Crystal	Space group	System	Method	Remark	Result
Ca2RuIrO6	C2/m	-	DFT-PBEsol	doubtful	formation energy -1.82 eV/atom
tetragonal Pt2Si	-	Pb_Pt, 1-in-16 replacement	r2SCAN+SOC	-	density of states within about 0.4 eV of the Fermi level 0.344 states/eV per atom